| formula | case | theory | remark | result |
|---|---|---|---|---|
| Cu diffusion along the (11-22)[1-100] symmetric tilt grain boundary in hcp Ru | - | GGA-PBEsol | the same calculation in r2SCAN missed its lab check | migration barrier of the pair of substitutional Cu and a vacancy on Ru sites (along [1-100]) 1.93 eV; migration barrier of the pair of substitutional Cu and a vacancy on Ru sites (along [11-2-3]) 1.35 eV |
| Cu diffusion along the coincidence interface of Ru(0001) with Al-terminated α-Al2O3(0001) | coincidence-site match of 3:1 surface cells, θ = 30°, Al₂O₃ strain -1.6%, -1.6% | GGA-PBEsol | the same calculation in r2SCAN missed its lab check; an idealized interface; the cell's two interfaces act on each other across the thin layer | migration barrier of the pair of substitutional Cu and a vacancy on Ru sites (along [2-1-10]) 2.30 eV; migration barrier of the pair of substitutional Cu and a vacancy on Ru sites (along [01-10]) 2.30 eV; migration barrier of the Cu interstitial or interstitialcy (along [2-1-10]) 1.30 eV; migration barrier of the Cu interstitial or interstitialcy (along [01-10]) 1.30 eV |